{"formula": "SnGe2O6", "sg": "C222", "xc": "mBJ", "average electron effective mass [m₀]": 0.51}
{"formula": "SnHf2GeO8", "sg": "Cmmm", "case": "+0.5% biaxial strain in the (001) plane", "xc": "GGA-PBE", "average electron effective mass [m₀]": 0.33}
{"formula": "In2B4N3P3", "sg": "P3m1", "xc": "rev-vdW-DF2", "remark": "doubtful: the cells may differ in a second way, such as a distortion that only some of them made, so their differences needn't come from the stated change", "cell volume per atom [Å³/atom]": 13.7}
{"formula": "Li2MgTl intermetallic", "sg": "Fm-3m", "xc": "DFT-LDA", "remark": "doubtful: it includes the strain energy of another functional's geometry", "heat of formation [eV/atom]": -0.27}
{"formula": "GaAuGeSe4", "sg": "I-4", "case": "+2.25% shear strain between [001] and [100]", "xc": "PET-OMat-S+D3(BJ) (machine-learned potential)", "energy relative to the unstrained structure [meV/atom]": 1.040, "τ_shear [GPa]": 0.615}
{"formula": "ScGaN2 (scandium gallium nitride)", "sg": "P4/mmm", "xc": "AM05", "cell volume per atom [Å³/atom]": 10.4}
{"formula": "BaAl2ZrO6 (barium aluminum zirconium oxide)", "sg": "P4/mmm", "xc": "GGA-PBEsol", "heat of formation [eV/atom]": -3.02}
{"formula": "AuCl (gold chloride)", "case": "sheet", "xc": "GGA-PBE", "average electron effective mass [m₀]": 2.61}